crystal & space group & theory & remark & calculated electronic band gap [eV] \\
\hline
LiPr2AgO2Se2 & P-4m2 & HSE06 & 4f levels left out & 2.85 \\